Computed values

[HSE06] β-gallium(III) oxide [C2/m], complex formed by a lithium atom occupying a gallium lattice site and a chlorine atom occupying an oxygen lattice site, charge 0, spin 1/2, on the Ga site with 4 O at a mean 1.84 Å and the O site with 3 Ga at a mean 1.91 Å, about C1 symmetry, nucleus: Cl with 1 Li at 2.27 Å and 2 Ga at 2.33 to 2.35 Å, part of the defect, 3.01 Å from the atom with the most spin: ³⁵Cl quadrupole coupling constant = 16.8 MHz, asymmetry parameter of the electric-field-gradient (EFG) tensor = 0.25, Voronoi atomic spin population ρ = 0.011 electrons, local p-channel spin population (PAW-sphere projection) = 0.010 electrons
[rev-vdW-DF2 with HSE06 band edges] rhombohedral Bi2Se3 [R-3m], Er on Bi's site, with the pure elements as reservoirs (remark: the guest's 4f shell is frozen; not checked against measurements): formation energy ΔE_f with the Fermi level at the center of the bandgap = -3.57 eV, q minimizing the formation energy E_f(q) at E_F = E_g/2 above the VBM = 0.00 e
[r²SCAN ΔSCF on r²SCAN+rVV10 geometries] α-cristobalite SiO2(101) surface with 2.4 OSi(CH3)3 and 2.4 OH groups per nm², In atom (bonded to 3 Cl, and to O of the surface) of intact adsorbed InCl3, θ = 0.61 nm⁻² (remark: not checked against measurements; one of several forms of this termination): In 3d5/2 CLS relative to In coordinated to 3 Cl in an isolated InCl3 molecule = -2.19 eV, initial-state contribution to the In 3d5/2 core-level shift relative to In bonded to 3 Cl in gas-phase InCl3 = -1.26 eV, screening term in ΔE_B(In 3d5/2) relative to In bound to 3 Cl in InCl3(g) = -0.93 eV
[r2SCAN] amorphous indium-gallium oxide (1:5 In:Ga), O atom (bonded to 2 Ga; to 3 Ga without the defect; 3.04 Å from the defect) at interstitial H (charge +1; as a hydroxyl; nearest metals Ga at 2.3 Å, Ga at 2.5 Å, Ga at 2.5 Å, Ga at 2.7 Å and Ga at 3.2 Å) (remark: not checked against measurements; a learned potential made the glass; without the cell's charged background, about 0.2 eV higher per unit of positive charge; with the core hole its sign may differ): initial-state O 1s core-level shift (CLS) from the mean O binding energy in the defect-free film = -0.70 eV, O 1s binding energy shift in the initial-state approximation, relative to the same atom without the defect = -0.71 eV
[r²SCAN ΔSCF on HSE06 geometries] HfO2 on Si(001), O atom (bonded to 4 Hf at 2.16 to 2.22 Å; 4.1 Å from the defect's centre; 3.5 Å into the amorphous HfO2 from the interface) at an O vacancy (charge 0; 1.0 Å into the amorphous HfO2 from the interface) in a stack (remark: atoms' shifts narrowly missed their lab check; one small model of the interface): O 1s CLS vs. the same atom with the defect absent = 0.02 eV
[r²SCAN+rVV10] hydroxylated monoclinic-phase HfO2 (-111), OH site density 2.3 per nm² terminal plus 2.3 per nm² bridging, reaction O-H* + CoCp2 → O-Co(C5H5)* + CpH (first ligand exchange), 1.31 nm² simulation cell (remark: not checked against measurements; its electronic state is in doubt): E_rxn (separated products vs. separated reactants) = 0.09 eV, E_des (product) = 0.24 eV
[r²SCAN on HSE06 geometries] alpha-Al2O3 [R-3c], La on Al's site next to interstitial Cu, charge +3, spin 1, about C1 symmetry, nucleus: O with 4 Al at 1.90 to 2.13 Å and 1 Cu at 1.92 Å, 1.92 Å from the atom with the most spin (remark: in a test radical the isotropic part was over 25% off the all-electron value): a_iso(¹⁷O) = -22.8 MHz, anisotropic part b of the ¹⁷O hyperfine interaction (A∥ = a_iso + 2b) = -15.2 MHz
[ωB97M-V/SMD//B3LYP-D4 with no outer waters] aqueous conversion of [Hf(C2H5O2)(OH)(H2O)6]²⁺ (dodecahedral, singlet, ligand bound by 1 alcohol O, protonated at alcohol O) to [Hf(C2H5O2)(OH)(H2O)5]²⁺ (pentagonal bipyramidal, singlet, ligand bound by 1 alcohol O, protonated at alcohol O), balanced by liquid water; ligand, in any protonation state: ethylene glycol (remark: not checked against measurements): standard Gibbs energy change (ΔG°, 25 °C) = -7.5 kJ mol⁻¹